* La5Ir2O12 (C2/m, No. 12), Mn dopant on an Ir site (Mn_{Ir}), 1 in every 4 substituted: HSE06 average DOS within approximately ±0.4 eV of the Fermi level 0.006 states/eV per atom, net magnetic moment of the simulation cell (spin only) 2 Bohr magnetons, largest single-site spin moment (m_max) 2.792 Bohr magnetons
* Mo6CoAg (Pm-3), neutral Co-on-Ag antisite, 32-atom cell: PBEsol average DOS within approximately ±0.4 eV of the Fermi level 1.071 states/eV per atom, spin polarization near the Fermi level -13.30 %, largest single-site spin moment (m_max) 0.939 Bohr magnetons
* PdAu2Sn2 (C2/c, No. 15): BEEF-vdW average DOS within approximately ±0.4 eV of the Fermi level 0.359 states/eV per atom
* HfMoAs (P31m, No. 157), neutral interstitial H atom (H_{i}), 27-atom supercell: PBEsol average DOS within approximately ±0.4 eV of the Fermi level 0.351 states/eV per atom